With r2SCAN, we obtain for a Zn atom (bonded to 4 O; to 5 O without the defect; 3.42 Å from the defect) at an O vacancy holding two H (charge 0; as one H on metal and a hydroxyl; the missing O was bonded to 3 In; nearest metals In at 2.0 Å, In at 2.2 Å, In at 2.3 Å, Zn at 3.0 Å and In at 3.2 Å) in a-InGaZnO4 (remark: such values missed their lab check; a learned potential made the glass; includes a lasting rearrangement of the glass) a quadrupole coupling C_Q of ⁶⁷Zn of -32.4 MHz and a field-gradient asymmetry η of 0.60.